Simulation summary

Within finite-field PBEsol, those unreacted O-H bonds that were held in place (1 per cell) around the step O-SiMe3* + Al2Me6 → O-Al2Me5* + SiMe4 (earlier: SiMe3(NMe2) binds at O-H and loses NMe2 as HNMe2) on OH-terminated α-cristobalite SiO2(101) with 4.9 single Si-OH groups per nm² (1.6 nm² cell) (remark: not checked against measurements; the product may have lower forms; each bond is taken as a local mode) is found to have a post-reaction IR intensity summed over their stretching modes, with the field perpendicular to the surface of 11 km/mol.